surface-bound IrO(acac) on Ir(211), acac: acetylacetonate / optB88-vdW//rev-vdW-DF2 (remark: the same calculation in rev-vdW-DF2 missed its lab check) / formation energy w.r.t. Ir(s) + CH4(g) + H2O(g) + H2(g): 3.87 eV
an O vacancy near the interface of amorphous SiO2 on amorphous InGaZnO4 (model 2), 2.9 Å into the amorphous SiO2 from interface 1, at a site bonded to 2 Si, Fermi level at the VBM of amorphous InGaZnO4, against O2 molecules / DFT (r2SCAN) (remark: one site in one model; the defect moves or rebonds away from this site; not converged with the cell's size; not checked against measurements) / E_f (q = +1): 2.15 eV
CH3CH(CH3)O on the (111) surface of copper / RPBE//rev-vdW-DF2 (remark: the same calculation in rev-vdW-DF2 missed its lab check) / formation energy relative to CH4(g), H2O(g) and H2(g): 3.09 eV
one added water molecule (whole or as two hydroxyls) in amorphous Ga-Zn oxide (Ga:Zn = 1:2), at a site beside a void where it rests at charge 0 as two hydroxyls, with O bonded to Ga at 1.87 Å, Zn at 1.98 Å, and O bonded to Zn at 1.95 Å, Zn at 2.03 Å, Zn at 2.05 Å, Fermi level at the conduction band minimum, against water vapour / HSE06 (relaxed in HSE06) (remark: a learned potential made the glass; not checked against measurements, and a related check on crystals missed; without dispersion; one site in one model; includes a lasting rearrangement of the glass) / E_f (q = 0): -1.73 eV